Computed values

## amorphous InGaZnO4 cooled from the melt at 3 K/ps, 15 non-hydroxyl O atoms (those within 4 Å of the defect) at interstitial H (charge -1; as a hydroxyl; nearest metals Ga at 2.4 Å, In at 2.5 Å, In at 2.8 Å, In at 3.2 Å and Zn at 3.3 Å)
r2SCAN results
remark: not checked against measurements; a learned potential made the glass; it may ionize in a larger cell; metals trap two of the electrons, and in HSE06 such forms are almost never as stable as charge +1; includes a lasting rearrangement of the glass; without the cell's charged background, about 0.2 eV higher per unit of positive charge
mean initial-state ΔEB(O 1s) relative to the same atoms with no defect: -0.02 eV